We ran ωB97X-D3(BJ) on the gas-phase abstraction Ir(MeCp)(chd) + F → Ir(cyclo[CH2CHCHCHCHCH])(MeCp) + HF (chd: 1,3-cyclohexadiene) and found that its partial atomic charge (Hirshfeld) on Ir in product 1 is 0.15 e, its newly formed F–H bond distance in product 2 is 0.93 Å, its Mayer bond order (MBO) of the newly formed F–H bond in the second product is 0.97 and its Hirshfeld charge of the fluorine atom in the second product is -0.22 e.